At the DD-RSH-CAM with spin-orbit coupling level, NaMgAs in P4/nmm shows a calculated band gap of 2.12 eV.